First-principles data

Ca2Pb3SnSb2 [P-4m2], +1.5% shear strain between [110] and [001] by PBE → DOS near EF (about ±0.2 eV) 0.567 states/eV per atom, strain energy per atom 0.163 meV/atom, τ 0.166 GPa
trigonal Pd3AuSn2 [P-3m1], +2% [1-100] uniaxial strain by PW91 → DOS near EF (about ±0.2 eV) 0.331 states/eV per atom, strain energy per atom 1.316 meV/atom, uniaxial tensile stress (negative in compression) 1.052 GPa